DFT results

formula, symmetry, functional, colour parameter L*, "CIELAB a* (+ red, − green)", b*, colour coordinate C* (CIELAB)
cubic TiWCrMn, #216, DFT (r2SCAN), 81, -1, -3, 3
tetragonal ZrTi5Ru4, #123, DFT (r2SCAN), 81, 1, -1, 2
cubic ScHfIrPt, #216, DFT (r2SCAN), 72, 22, 26, 34
monoclinic Zr2Se3, #12, DFT (r2SCAN), 55, 8, -3, 8